{"formula": "a single Au adatom at an A step (with a square microfacet) of Al(111)", "xc": "r2SCAN+rVV10", "distance to the nearest Al atom (at the step's foot) [Å]": 2.52, "magnitude of its Hirshfeld spin moment (at the step's foot) [μB]": 0.00}